Calculated properties

crystal	case	theory	remark	orders of magnitude by which uptake on Cu(111) is faster than on HfO$_{2}$ at 150 °C	orders of magnitude by which uptake on Cu(111) is faster than on HfO$_{2}$ at 250 °C	orders of magnitude by which uptake on Cu(111) is faster than on HfO$_{2}$ at 350 °C
pristine Cu(111) compared to a-HfO$_{2}$ with a surface OH density of 6.7 per nm²	initial uptake of HfI4 after the inhibitor pyridine (100 Pa; a layer with a one-molecule gap in each cell wherever it stays), gas-phase precursor at a pressure of 10 Pa	transition-state theory on rev-vdW-DF2//r²SCAN+rVV10 (no better than guessing on published processes)	this method missed its lab check on sticking probabilities; first steps on ideal surfaces, not a film's selectivity; one patch of a glass that a learned potential made; this approach missed its lab check on selectivity; uptake on Cu(111) may be too low; uptake on HfO2 may be too high	0.0	0.0	-0.9